Calculated properties

crystal  space group  method  theoretical minimum direct energy gap [eV]
NaPdZr$_2$F$_{11}$  C2/m, #12  r2SCAN meta-GGA  2.64
InPSe2S2  P1  r2SCAN+rVV10  2.48